DFT results

* Fe3Co5 [P4mm], Ga substituting for Co (site 1 of 5), 1 in 20: PBEsol+DMFT largest lasting magnetic moment of any d shell in the paramagnetic regime 2.385 μB, maximum instantaneous local moment of a d shell 2.668 μB
* Mn2IrCo2PtGa2 [P-4m2, No. 115]: PBEsol+DMFT largest lasting magnetic moment of any d shell in the paramagnetic regime 3.655 μB, maximum instantaneous local moment of a d shell 3.801 μB
* TaCo2Al5 [I4/mmm, No. 139]: PBEsol+DMFT largest lasting magnetic moment of any d shell in the paramagnetic regime 0.096 μB, maximum instantaneous local moment of a d shell 1.302 μB, mass enhancement factor 1.289
* V6AlFeN2 [Amm2]: PBEsol+DMFT largest lasting magnetic moment of any d shell in the paramagnetic regime 0.382 μB, maximum instantaneous local moment of a d shell 1.885 μB, mass enhancement factor 1.380
* YNi2Ga [R-3m, No. 166]: PBEsol+DMFT largest lasting magnetic moment of any d shell in the paramagnetic regime 0.033 μB, maximum instantaneous local moment of a d shell 0.986 μB, mass enhancement factor 1.177
* (10-10)-oriented Co2Ga2Ge surface [P-3m1, No. 164], 3.4 Å slab: PBEsol+DMFT largest lasting magnetic moment of any d shell in the paramagnetic regime 0.353 μB, maximum instantaneous local moment of a d shell 1.438 μB, mass enhancement factor 1.511
* (100)-oriented Co3Ni surface [I4/mmm, No. 139], 7.0 Å slab: PBEsol+DMFT largest lasting magnetic moment of any d shell in the paramagnetic regime 1.386 μB, maximum instantaneous local moment of a d shell 1.797 μB, mass enhancement factor 3.407
* Hf3Ru4Fe [P4/mmm], neutral Hf-on-Fe antisite, 32-atom cell: PBEsol+DMFT largest lasting magnetic moment of any d shell in the paramagnetic regime 2.945 μB, maximum instantaneous local moment of a d shell 3.101 μB